Calculated properties

DFT-PBEsol run on Al3CdPd2 (Fmm2), fixed Pd2InAl3 cell finished: average DOS within approximately ±0.2 eV of the Fermi level = 0.408 states/eV per atom
CHGNet 0.3.0 (machine-learned potential) run on MoSe2, sheet, biaxially strained in plane by -1% finished: frequency of the lowest Γ-point optical mode (negative values denote imaginary frequencies) = 123.3 cm⁻¹
DFT-PBE run on AlGa3Sb4 (P-4m2) finished: bulk modulus K = 45 GPa
mBJ run on Al4InN5 (R-3m) (remark: doubtful) finished: electron band mass = 0.45 m₀
DFT-PBEsol run on In6Se7 (P21/m), +2.4% biaxial strain in the (001) plane, other dimensions held finished: strain-induced change in total energy = 8.566 meV/atom, avg. in-plane stress (+ = tension) = 2.160 GPa
DFT-PBE run on WHfO4 (P2_1/c), under uniaxial strain of -0.5% in the [010] direction finished: calculated VBM–CBM gap = 0.00 eV
PBE+D3(BJ) run on WSeTe (P6_3mc), (0001) biaxial strain, ε = -1.5% finished: frequency of the lowest Γ-point optical mode (negative values denote imaginary frequencies) = 28.35 cm⁻¹, one-third of the trace of the high-frequency dielectric tensor = 15.24
PBEsol0 run on TiMg2SiO6 (R3) finished: calculated lowest direct bandgap = 5.894 eV
DFT-PBEsol run on Pt2Hg2O7 (Fd-3m) (remark: doubtful: it includes the strain energy of another functional's geometry) finished: ΔE_f = -0.53 eV/atom
DFT-PBEsol run on SiO2 (P1), (001) biaxial strain, ε = +1% finished: electron band mass = 0.58 m₀; vs measured: SiO2 (amorphous): electron mass = 0.5 m_e (film, tunnelling effective mass, thermally grown thin oxide, Fowler-Nordheim tunnelling)
DFT-PBE run on MoTe2, sheet, uniaxially strained in-plane by +0.75%, normal to a shortest lattice vector finished: lattice parameter along the a axis = 3.431 Å, b-axis length = 6.409 Å, average nearest-neighbour interatomic distance = 2.739 Å, distance between the outermost atomic planes = 4.119 Å, d_min(Mo–first shell) = 2.698 Å, maximum distance from Mo to its first-shell neighbors = 2.905 Å
DFT-PBE run on Al3Ga2As5 (R3m), (10-10) biaxial strain, ε = -3% finished: lattice parameter along the a axis = 4.088 Å, c = 48.18 Å, crystal density = 4.362 g cm⁻³, average nearest-neighbour interatomic distance = 2.436 Å, d_min(Al–first shell) = 2.431 Å, maximum distance from Al to its first-shell neighbors = 2.473 Å